HSE06 on r²SCAN geometries predicts that InGaZnO₄ in the R3m structure with 11.1% P occupancy of the Ga positions (dopant density 1.4×10²¹ cm⁻³) (crystal with separate Ga and Zn layers, neutral dopants in a periodic supercell, undoped r2SCAN lattice parameters, C_s site symmetry, without SOC) (remark: not checked against measurements; another form is close in energy, and other methods may prefer it) has a rigid-band Fermi level above the CBM of the pristine host at the same electron density of 1.896 eV and a density of states at the Fermi energy for a rigid-band model of the pristine host with equal electron density of 3e+21 per eV per cm³.
r²SCAN gives heavily doped ZnSe (F-43m) with 3.12% substitution of Zn by Al ([Al] = 6.9×10²⁰ cm⁻³) (host at its undoped r2SCAN lattice constants, with an ordered array of neutral impurities) (remark: not checked against measurements) a change in the Fermi level's height above the CBM on including SOC (rigid bands of the undoped host filled with as many electrons) of 0.002 eV.
r²SCAN+rVV10//rev-vdW-DF2 predicts that the reaction IrF5* → IrF4* + F* on Ir(100) (remark: the same calculation in rev-vdW-DF2 missed its lab check) has an activation barrier relative to the adsorbed reactant of 0.59 eV.
r²SCAN predicts that an O atom (bonded to 3 In; 2.86 Å from the defect) at interstitial H (charge -1; as H on metal; nearest metals Zn at 1.9 Å, Ga at 2.0 Å, In at 2.1 Å, In at 3.1 Å and In at 3.1 Å) in amorphous indium gallium zinc oxide with an atomic ratio of In:Ga:Zn = 10:1:1 (remark: not checked against measurements; a learned potential made the glass; usually not the lowest form at this charge; without the cell's charged background, about 0.2 eV higher per unit of positive charge; with the core hole its sign may differ) has an initial-state ΔBE(O 1s) vs. the O mean in the defect-free film of -0.61 eV and an initial-state oxygen 1s core-electron binding energy minus that of the same atom without the defect of -0.04 eV.
rev-vdW-DF2 gives H transfer to the surface (Si₂H₆* → SiH₃SiH₂* + H*) on the Si-terminated (112) slab of tetragonal WSi₂ with a preadsorbed Br layer of 6.4 atoms nm⁻² (surface cell area 1.24 nm²) (remark: this method missed its lab check on clean surfaces' barriers; the surface itself rearranges; the layer has a lower arrangement that the search missed; the saddle has no imaginary mode on a rigid slab; the saddle is mainly another motion than the bond's breaking) an activation barrier relative to the adsorbed reactant of 1.05 eV.
r²SCAN+rVV10 gives rock salt GaN with Mg on 12.5% of the cation sites and Mo on 4.17% of the cation sites (stress-free, one quasi-random Ga40Mg6Mo2N48 cell) a Bader charge of Ga (average) of 1.74 e, a Bader charge of Mg (average) of 1.72 e, a Bader charge of Mo (average) of 2.33 e and a Bader charge of N (average) of -1.76 e.
r²SCAN ΔSCF on HSE06 geometries gives a Si atom (bonded to 2 H at 1.48 to 1.50 Å and 2 Si at 2.33 to 2.34 Å; bonded to the added H; 0.1 Å into the Si from the interface) at interstitial H (charge -1; 1.3 Å into the amorphous SiO2 from the interface) in a stack of SiO₂/Si(110) (remark: atoms' shifts narrowly missed their lab check; one small model of the interface; the frozen core made Si's shifts 12% too large in test molecules) a Si 2p core-level binding-energy shift ΔE_B from the average peak position inside the pristine silicon of -0.42 eV.
r²SCAN+rVV10 gives the reaction N2H4(g) + H* → N2H3* + H2(g) (exchange with a surface group; the molecule's H atom bonds to the surface group's H atom, and the rest of the molecule stays on the surface) at a surface Al atom on H-covered AlN(0001) (H on three top atoms in four, 1.00 nm² cell) a change in outward dipole moment per cell from the initial surface to the transition state of 0.78 e Å.
r²SCAN+rVV10 gives C54-TiSi₂(001), restructured from the clean surface, after adsorbing 23.0 O per nm² (1.57 nm² surface cell) (remark: a rebuilt layer, which a real surface needn't reach) a mean Bader charge on the unmodified surface, lifted Ti bonded to 4 added O of 1.29 e, an average Bader charge after modification on lifted surface Ti bonded to 4 added O of 2.24 e, a d_avg of uncleaved titanium–silicon back bonds before the surface is modified (surface Ti subsequently raised and coordinated by 4 added O) of 2.698 Å and an average length of the remaining back bonds to Si on the modified surface, for lifted surface Ti binding 4 added O of 2.583 Å.
TASK gives an O vacancy near the interface of GeO2 on Ge(111) (1.4 Å into the amorphous GeO2 from interface 1, at a site bonded to 2 Ge) (remark: one site in one model; one charge is only metastable; the same calculation in HSE06 missed its lab check) an ε(+2/0) − E_VBM, Ge of -1.18 eV.
a mean-field microkinetic model on optB88-vdW//rev-vdW-DF2 (worse than guessing on published processes) gives thermal atomic layer deposition of Mo on Mo(111) from MoOCl₄ and NH₃, with MoOCl₄ dosed first (doses: 10 Pa for 2 s then 100 Pa for 10 s, with 5 s purges) (remark: this model missed its lab check; saturation is unsure, as dense layers rebuild the surface; no growth of Mo, with solid MoCl2 favoured; that may be false, as this functional puts deposition too far uphill) a net areal density of Mo atoms added per cycle at 200 °C of 0.00 atoms/nm².
ωB97M-V/SMD//B3LYP-D4 predicts that the transition state in the aqueous oxidation of the Si-B bond of Si(OH)3-BH3⁻ (a cluster model of boron-doped silicon) by HO2⁻ (3 further explicit waters, etchant at 1 mol/L, one-step oxidation; at this point: Si-O forms, B-O forms, Si-B breaks, O-O breaks and H transfer) (remark: continuum solvation is poor at so high a charge) has a Si-B Wiberg bond order (bond to the leaving group) of 0.75, an intrinsic atomic orbital partial charge on the central silicon atom of 1.62 e, an IAO charge on the leaving B of -0.79 e and a forming-bond Si–O Wiberg index of 0.52.
r²SCAN predicts that a Ga atom (bonded to 5 O; 3.26 Å from the defect) at an O vacancy holding one H (charge +1; as H on metal; the missing O was bonded to 1 In and 2 Ga; nearest metals Ga at 1.8 Å, Ga at 1.9 Å, In at 2.1 Å, Ga at 3.0 Å and Ga at 3.3 Å) in amorphous InGaO_x (In/Ga = 1/2) (remark: such values missed their lab check; a learned potential made the glass) has a ⁷¹Ga QCC (C_Q) of 11.5 MHz and a quadrupolar asymmetry parameter η_Q of 0.64.
HSE06 predicts that a Ru interstitial defect in alpha-Al₂O₃ (charge +1, spin 1/2, about Ci symmetry, nucleus: Al with 6 O at 1.84 to 1.97 Å, 3.67 Å from the atom with the most spin, mean of 2 alike) (remark: the sign means little, as η is near 1) has a ²⁷Al C_Q of -2.44 MHz and an electric field gradient asymmetry parameter of 0.90.
r²SCAN+rVV10 gives initially bare Rh(100), after adsorbing 7.0 N per nm² (1.15 nm² cell) (remark: from a provisional projection; its electronic state is in doubt; r2SCAN+rVV10's magnetism here may be an artefact) a ⟨ICOHP⟩ of intact Rh–Rh back bonds, before modification, surface Rh sites taking up 2 added N of -1.33 eV and an avg. ICOHP (Rh–Rh back bonds, intact), after modification, surface Rh bound to 2 added N of -0.94 eV.
r²SCAN gives Rh(111)/Ru(0001) (coherent interface, interfacial solute: W) (area per solute 0.75 nm², surface cell ratio 1:1, relative rotation 0°, residual Ru strain -0.6% / -0.6%) (remark: this method missed its lab check; an idealized interface, with no sites tried inside the Ru; the host has moments that may be an artifact; the conductor would break within itself first) a Δ(2γ_int) per solute atom in the Rice-Wang model, solute on the Rh fracture surface (negative = embrittling) of -0.54 eV and an areal change in interface separation energy caused by the solute, solute left on the Rh surface of -0.12 J m⁻².
RPBE on rescaled r²SCAN geometries gives the bound S–vacancy pair, with the vacancy on the Ti site, in tetragonal NTi₂ in P4₂/mnm, No. 136 (remark: not checked against measurements; the lowest interstitial has a host atom off its site, which may take a high barrier to reach; in the undisturbed crystal it would dissolve less, bind to vacancies more strongly and perhaps move faster) a base-10 logarithm of the number of vacancies per host atom needed to bind half of the sulfur atoms at 100 °C of -17.9, a base-10 logarithm of the number of vacancies per host atom needed to bind half of the sulfur atoms at 400 °C of -10.0 and a base-10 logarithm of the number of vacancies per host atom needed to bind half of the sulfur atoms at 800 °C of -6.4.
rev-vdW-DF2 gives an ordered monolayer of the thiol C4H10S (R-SH → RS* + ½ H2, R = butyl) on clean Ti(0001) (Γ = 5.39 molecules nm⁻², 2/cell) (remark: not checked against measurements; r2SCAN+rVV10's magnetism here may be an artefact) a bare-substrate work function of 4.58 eV.
LAK on r²SCAN geometries gives an O atom (bonded to 2 Ga and 1 Zn; 3.27 Å from the defect) at an O vacancy holding one H (charge -1; as H on metal; the missing O was bonded to 2 Ga and 1 Zn; nearest metals Zn at 1.8 Å, Ga at 1.8 Å, Ga at 2.4 Å, Ga at 3.0 Å and Ga at 3.2 Å) in amorphous GaZnO_x (Ga/Zn = 2/1) (remark: such values missed their lab check; a learned potential made the glass; it may ionize in a larger cell; metals trap two of the electrons) a ¹⁷O C_Q of 3.94 MHz.
r²SCAN+rVV10 gives the band of the bend of OH bonded to Si (mixed with the Si-O stretch of OH bonded to Si; motion of the slab's own bonds; the higher in wavenumber of 2 such; one mode per cell) at the reacting site after the step O-SiMe3* + [AlMe2(OiPr)]2 → O-Al2Me3(OiPr)2* + SiMe4 (earlier: SiMe3(NMe2) binds at O-H and loses NMe2 as HNMe2) on (101) surface of α-cristobalite SiO₂ with 4.9 Q³ silanols/nm² (cell area 1.6 nm²) (remark: such values missed their lab check in r2SCAN+rVV10; the product may have lower forms) a wave number (harmonic) of 962 1/cm.
r²SCAN gives a Zn atom (bonded to 4 O; 3.98 Å from the defect) at an O vacancy holding one H (charge +1; as H on metal; the missing O was bonded to 2 In and 2 Zn; nearest metals Zn at 1.8 Å, In at 2.0 Å, In at 2.5 Å, Zn at 2.7 Å and In at 3.5 Å) in amorphous indium gallium zinc oxide with an atomic ratio of In:Ga:Zn = 2:1:3 (remark: not checked against measurements; a learned potential made the glass; without the cell's charged background, about 0.2 eV higher per unit of positive charge; with the core hole its sign may differ) an initial-state ΔBE(Zn 1s) vs. the Zn mean in the defect-free film of 0.33 eV and an initial-state zinc 1s core-electron binding energy minus that of the same atom without the defect of 0.18 eV.
PBEsol with a finer k-mesh on r²SCAN+rVV10 geometries predicts that a wurtzite-phase Al₀.₆₇Sc₀.₃₃N(0001) layer between two molybdenum (110) contacts held at the same potential (8 cation planes thick, ordered alloy with zigzag chains of the rarer cation, bcc Mo strained to fit the film, abrupt single-domain model, with 1 N removed and 1 O added for each outermost cation at its top interface) (remark: not checked against measurements) has an energy of the up-polarized state relative to the down-polarized state of -0.91 J m⁻².
ωB97M-V/C-PCM//B3LYP-D4 gives Al-O bond breaking by HF₂⁻(aq) in Al₂O₃ modeled as an AlF₂(H₂O)-OAl(OH)₂(H₂O) cluster (3 additional explicit water molecules, 1 M etchant, pathway in which the metal first binds the incoming group) (remark: this method missed its lab check; the change with temperature is unreliable; the metal has fewer neighbors than in many solids, so may react far more easily than its film; the metal may hold too few waters; ωB97M-V's barriers on metals are below measured ones; forms with a further bridge, which can be much lower, were left out) a log10 k (Eyring, per bond, k in s⁻¹, 80 °C, 1 M etchant) of 7.5.
RPBE//r²SCAN+rVV10 predicts that the reaction Hf* + 4 F* + 3 SiH4(g) → Hf vacancy + HfH3F(g) + 3 SiH3F(g) at a top Hf atom (originally bonded to 6 F; already out on the surface, 6.3 Å from its lattice site) on fluorine-terminated m-HfO₂(1̄11) with a F surface density of 18.3 nm⁻² (reconstructed surface, 1.31 nm² cell) (remark: r2SCAN+rVV10 missed its lab check on which materials etch; the surface has many rebuilt forms, and lower ones may exist; the surface is metastable, as it has a lower form) has an energy change of the overall reaction per etched atom of 4.47 eV.